DFT results

When the reaction O-H* + Hf(NMe2)4 → O-Hf(NMe2)3* + HNMe2 (Hf(NMe2)4 = tetrakis(dimethylamido)hafnium) at a full inhibitor layer of butyl(dimethylamino)dimethylsilane (bound by SiMe2(nBu)(NMe2) + H* → SiC6H15* + C2H7N; 2.1 per nm²) on OH-terminated amorphous SiO2 (4.1 OH nm⁻²) (1.45 nm² supercell, gas pressure 10 Pa) is calculated with transition-state theory on ωB97M-V//r²SCAN+rVV10 (remark: not checked against measurements; from a constrained structure, not a true saddle; one patch of a glass that a learned potential made; the slab has a lower form; the true top may be higher; with estimated vibrations), the lg(r_net / s⁻¹) per site, competing pathways excluded, T = 150 °C is -5.0, the lg(r_net / s⁻¹) per site, competing pathways excluded, T = 250 °C is -5.1 and the lg(r_net / s⁻¹) per site, competing pathways excluded, T = 350 °C is -5.1.